Computed values

| Crystal | Symmetry | System | Theory | Remark | Activation energy for C-vacancy-mediated diffusion at equilibrium under Zr-rich conditions, referenced to the most stable site [eV] | Q (V_C mechanism, equilibrium, C-rich, from the most stable site) [eV] |
|---|---|---|---|---|---|---|
| cubic ZrC | Fm$\bar{3}$m, #225 | Os in solid solution, rich limits from the elemental reference phases or the onset of spontaneous vacancy formation, neglecting secondary compound phases | RPBE on r2SCAN geometries | the same calculation in r2SCAN missed its lab check | 4.25 | 6.88 |